First-principles data

dimerized Si(100) (2×1) with a monolayer of Cl, one on each dimer atom, I atom (in HfI3; bonded to Hf; one of 3 alike) of reacted HfI4 (split into ClHfI3 (with Cl from the slab, with no bond to the surface) and I (on Si)), adsorbed at an areal density of 0.85/nm² / HSE06 ΔSCF on r2SCAN+rVV10 geometries (remark: not checked against measurements; other products may be lower) / EB(I 3d5/2) − EB(I 3d5/2, I bonded to Hf in HfI₄ gas): -0.90 eV
(0001) face of ruthenium with 25% of its hcp hollows filled by oxygen in a 2×2 superstructure, I atom (bonded to Ti, and to 3 Ru of the surface; one of 2 alike) of intact adsorbed TiI4, adsorbed at an areal density of 0.99/nm² / PBEsol ΔSCF on r2SCAN+rVV10 geometries (remark: not checked against measurements; partly dissociated, with a bond stretched by over 18%; at best metastable, as a reacted form is lower; a bond of the surface opens) / core-level I 3d5/2 binding-energy shift (relative to I bonded to Ti in gaseous titanium tetraiodide, after adding the adsorbate-free surface's work function): -0.86 eV
amorphous Al₂O₃ surface with OH at an areal density of 7.2 nm⁻², I atom (bonded to Si; accepting an H bond from O; one of 3 alike) of intact adsorbed SiI4, adsorbed at an areal density of 0.90/nm² / PBEsol ΔSCF on r2SCAN+rVV10 geometries (remark: not checked against measurements; one small patch, and a learned potential made the glass; the surface is metastable, as it has a lower form; at best metastable, as a reacted form is lower) / EB(I 3d5/2) − EB(I 3d5/2, I bonded to Si in SiI₄ gas): -2.11 eV
amorphous SiO₂ surface with OH at an areal density of 4.1 nm⁻², I atom (in H2ISi; bonded to Si; accepting an H bond from O) of the adsorbed product of the step O-H* + SiH2I2 → O-SiH2I* + HI, adsorbed at an areal density of 0.69/nm² / PBEsol ΔSCF on r2SCAN+rVV10 geometries (remark: not checked against measurements; one small patch, and a learned potential made the glass; the surface is metastable, as it has a lower form; the product may have lower forms) / EB(I 3d5/2) − EB(I 3d5/2, I bonded to Si in SiH₂I₂ gas): -0.33 eV
pristine Ir(111), I atom (bonded to 3 Ir of the surface; one of 2 alike) of reacted SiH2I2 (split into SiH (on Ir), H (on Ir) and 2 × I (on Ir)), adsorbed at an areal density of 0.98/nm² / r2SCAN ΔSCF on r2SCAN+rVV10 geometries (remark: not checked against measurements; other products may be lower) / I 3d5/2 core-electron binding energy shift (ΔCEBE) relative to I bound to Si in an isolated SiH₂I₂ molecule once the adsorbate-free substrate's work function is added: -1.21 eV / I 3d5/2 initial-state shift vs. Si-bound I in SiH₂I₂(g), adsorbate-free surface work function added: 2.06 eV / core-hole screening part of the I 3d5/2 CLS relative to I bonded to Si in an isolated SiH₂I₂ molecule, with the pre-adsorption surface work function added to the binding energy: -3.27 eV
(0001)-oriented β-Si₃N₄ with surface concentrations of 6.0 × 10¹⁴ NH₂/cm² and 6.0 × 10¹⁴ NH/cm², I atom (bonded to Hf; accepting 2 H bonds from N; one of 4 alike) of intact adsorbed HfI4, adsorbed at an areal density of 0.67/nm² / HSE06 ΔSCF on r2SCAN+rVV10 geometries (remark: not checked against measurements) / EB(I 3d5/2) − EB(I 3d5/2, I bonded to Hf in HfI₄ gas): -2.90 eV
pristine NiAl(110), I atom (bonded to 2 Ni and Al of the surface) of reacted HI (split into I (on Al and Ni) and H (on Ni)), adsorbed at an areal density of 1.08/nm² / RPBE ΔSCF on r2SCAN+rVV10 geometries (remark: not checked against measurements; other products may be lower) / I 3d5/2 core-electron binding energy shift (ΔCEBE) relative to I bound to H in an isolated HI molecule once the adsorbate-free substrate's work function is added: -3.04 eV